When magnesium cyanamide (MgCN₂) in R-3m is calculated with G0W0 from r2SCAN, the calculated excess of the least direct gap over the band gap by G0W0, before the exciton is 0.51 eV.

We ran G0W0 from r2SCAN on LiBeB4N5 in Cmcm and found that its calculated excess of the least direct gap over the band gap by G0W0, before the exciton is 0.18 eV.

When Na2TiSe2S in Imm2 is calculated with G0W0 from r2SCAN, the calculated excess of the least direct gap over the band gap by G0W0, before the exciton is 0.10 eV.

We ran G0W0 from r2SCAN on Cd₂ZnTeO₆ in P2₁/c and found that its calculated excess of the least direct gap over the band gap by G0W0, before the exciton is 0.00 eV.

We ran G0W0 from r2SCAN on CaMg₂P₂ in P-3m1 and found that its calculated excess of the least direct gap over the band gap by G0W0, before the exciton is 0.99 eV.

We ran G0W0 from r2SCAN on In₂(BF₄)F in P-1 and found that its calculated excess of the least direct gap over the band gap by G0W0, before the exciton is 0.17 eV.

We ran G0W0 from r2SCAN on SeO2 in P42/mbc and found that its calculated excess of the least direct gap over the band gap by G0W0, before the exciton is 0.38 eV.

When Sb₂O₂(SO₄) in C2 is calculated with G0W0 from r2SCAN, the calculated excess of the least direct gap over the band gap by G0W0, before the exciton is 0.40 eV.